DFT results

Within DFT (PBE), AgLaO6V2 [P4/mmm, #123] (under an applied pressure of 4 GPa) (remark: doubtful) is found to have a spin polarisation of the electronic states near the Fermi level of 75.32 %.
Within optB88-vdW, LaMg2Ni9 [R-3m, #166] (remark: doubtful) is found to have a spin polarisation of the electronic states near the Fermi level of -16.23 %.
Within DFT (LDA), Ag3Co3Fe2 [P4mm, #99] (+1.5% [001] uniaxial strain) (remark: doubtful) is found to have a spin polarisation of the electronic states near the Fermi level of -55.28 %.
cubic SrVO3 [Pm-3m] was studied in SCAN (remark: doubtful), where its spin polarisation of the electronic states near the Fermi level equals 97.61 % and its highest spin magnetic moment among all atomic sites equals 1.031 Bohr magnetons.
Within WC, a freestanding sheet of Te2V is found to have a spin polarisation of the electronic states near the Fermi level of -21.84 %.
Within DFT (r2SCAN), CV [Fm-3m, #225] (same cell size and shape as NbC) is found to have a spin polarisation of the electronic states near the Fermi level of 50.44 % and a highest spin magnetic moment among all atomic sites of 0.745 Bohr magnetons.
Within DFT (PBEsol), Ba2Zr2V3O12 [R-3] (remark: doubtful: the average over energy may be far from the value at the Fermi level itself, and can even change the other way) is found to have a spin polarisation of the electronic states near the Fermi level of 94.68 %.
NbO8Ti3 [C2/m, #12] (-2.4% [100] uniaxial strain) was studied in revPBE (remark: doubtful: the run may have ended in a false, metastable or unconverged electronic or spin state), where its spin polarisation of the electronic states near the Fermi level equals 9.70 % and its highest spin magnetic moment among all atomic sites equals 0.055 Bohr magnetons.
CaO6Ru2Sr [P4/mmm, #123] (under an applied pressure of 4 GPa) was studied in revPBE, where its spin polarisation of the electronic states near the Fermi level equals 4.34 %.
Within DFT (r2SCAN), cubic perovskite BaO3Ru is found to have a spin polarisation of the electronic states near the Fermi level of -54.24 %.
Within DFT (PBEsol), HfSe8Ti2V [P2/m, #10] is found to have a spin polarisation of the electronic states near the Fermi level of 38.45 % and a highest spin magnetic moment among all atomic sites of 1.124 Bohr magnetons.
Within DFT (PBE), Br2Fe [P4_2/mnm, #136] (remark: not the ground state) is found to have a spin polarisation of the electronic states near the Fermi level of -100 % and a highest spin magnetic moment among all atomic sites of 3.489 Bohr magnetons. In experiments on Br2Fe (hexagonal, P-3m1), the ordered moment is 4.4 μB (for Fe, neutron diffraction).
Nb2O8VW [Pm, #6] (+3% [100] uniaxial strain) was studied in DFT (PBEsol), where its spin polarisation of the electronic states near the Fermi level equals 21.40 %, its highest spin magnetic moment among all atomic sites equals 1.211 Bohr magnetons, its strain energy equals 5.023 meV per atom and its σ_uniaxial (tensile > 0) equals 4.992 GPa.
hcp Ni [P6_3/mmc, #194] was studied in WC, where its spin polarisation of the electronic states near the Fermi level equals -83.68 % and its highest spin magnetic moment among all atomic sites equals 0.679 Bohr magnetons. In experiments on Ni (fcc, Fm-3m), the ordered moment is 0.6 μB (for Ni, 0 K, neutron diffraction).
Within DFT (PBEsol), CoNi4Cu5 [P-6m2] is found to have a spin polarisation of the electronic states near the Fermi level of -24.35 % and a highest spin magnetic moment among all atomic sites of 1.601 Bohr magnetons.
Within DFT (PBE), Ni2In-type Mn2Sn [P63/mmc] (remark: doubtful) is found to have a spin polarisation of the electronic states near the Fermi level of -5.33 %.